DFT results

At the HISS level, an O vacancy with added NH near the interface of amorphous La2O3 on amorphous SiO2 (0.5 Å into the amorphous La2O3 from interface 1) (remark: one site in one model; a metastable level in HSE06; the passivant doesn't stay bonded at the defect; includes a wider rearrangement of the stack; its depth differs with its charge; the same calculation in HSE06 missed its lab check) shows a (-1/-2) charge transition level above the VBM of amorphous La2O3 of 3.81 eV.
At the HSE06 level, oxygen vacancy near the a-La2O3/a-HfO2 interface (distance to interface 1 = 4.9 Å, in a-La2O3, La coordination number 4) (remark: one site in one model; the glass itself may hold the carrier; this method missed its lab check) shows a (0/-1) charge transition level above the VBM of amorphous La2O3 of 4.38 eV, a trap level (0/-1) below E_C of a-La2O3 of 0.35 eV, a (0/-1) charge transition level above the VBM of amorphous HfO2 of 5.09 eV, a trap level (0/-1) below E_C of a-HfO2 of 0.47 eV, a (-1/-2) charge transition level above the VBM of amorphous La2O3 of 4.57 eV and a trap level (-1/-2) below E_C of a-La2O3 of 0.16 eV.